Computed values

compound & space group & system & theory & remark & result \\
\hline
anatase TiO$_{2}$ supercell of 16 formula units with 2 Ti replaced by Nd and 1 O vacancy & - & most stable arrangement identified, cell fully relaxed at 0 GPa & r2SCAN+rVV10 & this method missed its lab check; the rutile cell is partly reconstructed; the rutile cell can't hold a distortion that may lower it; the anatase cell is partly reconstructed; these methods wrongly put other TiO2 phases below rutile & total-energy difference (this phase minus rutile) -25.3 meV per formula unit \\
the gas-phase oxidative addition RhH(CO)3 + Cl2 → RhHCl2(CO)3 & - & - & r2SCAN-D4//ωB97X-D3(BJ) & the same calculation in ωB97M-V missed its lab check on transition metals' reaction enthalpies; the path may end in a higher isomer of the product & H(products) − H(reactants) at 298 K -211.3 kJ/mol \\
the reaction AlCl3* → AlCl2* + Cl* on Al-terminated γ-TiAl(110) precovered with 8.8 CH3 per nm² & - & 1.37 nm² cell & RPBE//rev-vdW-DF2 & the layer has a lower arrangement that the search missed; the surface itself rearranges; counts from the reactant's rearranged layer; the search may have missed a lower arrangement of the layer; may include a further rebuilding of the surface; the layer is metastable; any barrier to entering the layer is left out; no saddle, and the path may rise further & energy of the highest point on the proposed path relative to the gas-phase reactant 0.94 eV \\
Mo$_{3}$Al & Pm$\bar{3}$n & point defect K$_{Mo}$ & r2SCAN & - & Bader charge on K 0.39 e; K magnetic moment 0 μ_B; relaxation volume ΔV$_{rel}$ 10.1 Å^3; shortest potassium-molybdenum distance 2.54 Å; shortest potassium-aluminum distance 2.83 Å \\
amorphous In-Ga oxide (In:Ga = 2:1) & - & In atom (bonded to 7 O; 2.80 Å from the defect) at interstitial H (charge +1; as a hydroxyl; nearest metals In at 2.3 Å, In at 2.5 Å, In at 2.8 Å, In at 2.8 Å and In at 2.8 Å) & LAK on r2SCAN geometries & such values missed their lab check, which had only other elements; a learned potential made the glass & ¹¹⁵In quadrupolar coupling constant C_Q 242 MHz \\
non-crystalline In-Zn oxide of metal composition In:Zn = 2:1 & - & In atom (bonded to 5 O; 3.70 Å from the defect) at interstitial H (charge -1; as H on metal; nearest metals In at 1.8 Å, In at 2.0 Å, Zn at 2.9 Å, Zn at 3.1 Å and In at 3.4 Å) & HSE06 on r2SCAN geometries & such values missed their lab check, which had only other elements; a learned potential made the glass; usually not the lowest form at this charge & ¹¹⁵In quadrupolar coupling constant C_Q -318 MHz \\
Ru(0001) (clean) & - & band of the rock of CH3 bonded to N (mixed with the antisymmetric N-C stretch of CH3 bonded to N; the 3rd highest in wavenumber of 3 such; 2 modes per cell) at the reacting site before the step NMe2* → MeN=CH2* + H* (earlier: NMe2 is adsorbed alone), 1.0 nm² supercell & PBEsol & such values missed their lab check in r2SCAN+rVV10 & harmonic vibrational frequency (intensity-weighted average) 1013 cm-1 \\
sublimation Os2(C5H4Me)2(CO)4(s) → Os2(C5H4Me)2(CO)4(g) & - & hypothetical molecular crystal isostructural with its ruthenium counterpart, space group P21/c, 2 formula units per primitive cell & PBE0-D4//rev-vdW-DF2 & the same calculation in rev-vdW-DF2 missed its lab check on differences between like compounds & electronic sublimation energy (no vibrational corrections) 137.0 kJ/mol; molar enthalpy of sublimation at T = 298 K 132.1 kJ/mol; D4 vdW part of the vibrationless sublimation energy 122.4 kJ/mol \\
a single In adatom on bare anatase TiO2(101) & - & - & r2SCAN+rVV10 & this method missed its lab check on metal adatoms & energy of adsorption from the free atom (negative for stable adsorption) -2.567 eV \\
reactant adduct in the vapor-phase protolysis step Sn(NH$_{2}$)$_{2}$Cl$_{2}$ + NH$_{3}$ → Sn(NH$_{2}$)$_{3}$Cl + HCl & - & 2S+1 = 1 & ωB97X-D3(BJ) & - & d(H–Cl) for the bond formed by the reaction 2.80 Å; H-Cl MBO (bond formed on reaction) 0.02 \\
coherent epitaxial Si$_{0.5}$Ge$_{0.5}$ film on Si(001) & - & Si atom (bonded to 3 Si at 2.34 to 2.35 Å and 1 Ge at 2.38 Å; 4.6 Å from the defect's centre; 7.7 Å into the Si0.5Ge0.5 from the other interface) at interstitial H (charge -1; 7.9 Å into the Si0.5Ge0.5 from the interface) in a stack & PBEsol ΔSCF on HSE06 geometries & atoms' shifts narrowly missed their lab check; one small model of the interface; the frozen core made Si's shifts 12% too large in test molecules & E$_{B}$(Si 2p) − ⟨E$_{B}$⟩(Si 2p inside defect-free Si$_{0.5}$Ge$_{0.5}$) -0.24 eV; ΔE$_{init}$(Si 2p) relative to the mean binding energy inside defect-free Si$_{0.5}$Ge$_{0.5}$ -0.26 eV; core-hole screening term in the silicon 2p photoemission shift from the mean line inside the Si$_{0.5}$Ge$_{0.5}$ before the defect is introduced 0.02 eV \\
TaC & Fm-3m & free-standing 1.01 nm diameter [100] nanowire, 32 atoms per repeat, as Ta16C16 & r2SCAN & - & mean change in bond length after relaxation, relative to the as-cut structure -1.0 %; maximum internuclear distance across the wire 9.4 Å \\
gaseous Cr(C6H6) & - & name: (benzene)chromium & B2GP-PLYP-D3(BJ)//ωB97X-D3(BJ) & not checked against measurements; spin-contaminated & vertical electron affinity -0.11 eV \\
Mo & Im$\bar{3}$m & ordered alloy formed by replacing 1 out of every 16 Mo atoms with Ge, uncharged Mo$_{15}$Ge ordered cell, symmetry Pm-3m & r2SCAN & good to about 1 Å³ & (V$_{alloy}$ − V$_{host}$) per Ge atom -1.4 Å^3 \\
reaction AlCpI* → AlI* + (Cp)* on Al-terminated D023-ZrAl3(110) & - & - & optB88-vdW//rev-vdW-DF2 & the same calculation in rev-vdW-DF2 missed its lab check & activation energy (E$_{a}$) relative to the adsorbed reactant state 0.32 eV \\
CuAu-ordered Ga$_{0.5}$Al$_{0.5}$As & P$\bar{4}$m2 & point defect Ni$_{i}$, ordered alloy & HSE06 & a lower state may be missing; this method missed its lab check on levels & photoluminescence linewidth at 300 K for recombination of a conduction-band electron with the defect in charge state +1 0.25 eV \\
layered hexagonal GaN co-doped with 8.33 cat% Mg and 8.33 cat% Si, held flat & - & ε$_{xx}$ = ε$_{yy}$ = +2% referred to the wurtzite phase's (0001) plane, one SQS realization, Ga$_{40}$Mg$_{4}$Si$_{4}$N$_{48}$ & r2SCAN+rVV10 & the same calculation in HSE06 missed its lab check & calculated energy band gap (counting any defect levels) 2.07 eV \\
(110)-oriented GaP with a clean surface & - & etch step COF2(g) → COF (on 1 P) + F (on 1 Ga) (COF2 breaking its C-F bond), surface unit cell of 1.25 nm² & r2SCAN+rVV10 & not checked against measurements; the adsorbed state is a chemically bound adduct; the path starts from an adduct & adsorption energy E$_{ads}$ prior to reaction, with negative values for exothermic adsorption -0.78 eV \\
amorphous In-Ga-Zn-O (In:Ga:Zn = 3:2:1) & - & O atom (bonded to 2 Ga and 2 Zn; 3.96 Å from the defect) at interstitial H (charge +1; as a hydroxyl; nearest metals In at 2.5 Å, Zn at 2.5 Å, Zn at 2.8 Å, In at 2.9 Å and In at 3.0 Å) & r2SCAN & such values missed their lab check; a learned potential made the glass & oxygen-17 quadrupolar coupling C_Q 3.14 MHz; electric field gradient asymmetry parameter 0.48 \\
Al(111) (clean) & - & band of the symmetric Al-Mo stretch of Mo bonded to four Al and four Cl (mixed with the motion of the slab's own bonds; Al-Cl stretch of Cl bonded to Al and Mo; one mode per cell) at the reacting site before the step MoCl4* → MoCl3* + Cl* (earlier: MoCl5 dissociates at its bond to Cl), 1.1 nm² supercell & r2SCAN+rVV10 & not checked against measurements & IR intensity per cell with the field normal to the surface 1.3 km/mol \\
TiAlN$_{2}$ & I4$_{1}$/amd & S at a vacancy trap on the Ti sublattice, S with 2 NN N, one host atom moved: Al_Al → Al_Ti & PBEsol on rescaled r2SCAN geometries & not checked against measurements; the small cell strains the interstitial, raising its energy; the lone vacancy reconstructs, with one Al atom moved from its own site to a site of Ti & E$_{b}$ of interstitial S to the vacancy (no ZPE, E$_{b}$ > 0 for attraction) 1.69 eV; E$_{b}$(S–vacancy) for interstitial S (positive = bound, incl. r²SCAN ZPE) 1.69 eV \\
cubic SrTiO3 (Pm-3m) with Sn on 3.7% of the Ti sites (6.2×10²⁰ cm⁻³) & - & periodic array of neutral dopants, at the undoped r2SCAN lattice, no spin-orbit coupling & LAK on r2SCAN geometries & not checked against measurements; forms that distort the whole host were lower & number of free carriers per dopant atom in the host bands 0.00 \\
clean α-Al$_{2}$O$_{3}$(0001) slab & - & F atom (bonded to Ta, and to Al of the surface; one of 3 alike) of intact adsorbed TaF5, coverage 0.73 × 10¹⁴ cm⁻² & r2SCAN ΔSCF on r2SCAN+rVV10 geometries & its lab check passed, but had no case like this & F 1s core ionization energy (relative to the vacuum level of the surface with no adsorbate, calibrated using one experimental peak) 691.38 eV \\
monoclinic Ga$_{2}$O$_{3}$ & - & In$_{Ga}$–Ti$_{Ga}$ complex, charge +1, on the Ga site with 6 O at 1.94 to 2.07 Å, atom: O with 1 Ga at 1.87 Å, 1 Ti at 1.87 Å and 1 In at 2.16 Å, 1.9 Å from the defect & PBEsol ΔSCF on r2SCAN geometries & such values missed their lab check & oxygen 1s core-electron binding energy minus its value at the same site in the defect-free lattice 0.59 eV; ΔE$_{B}$(O 1s) relative to the perfect-crystal O site average 0.37 eV \\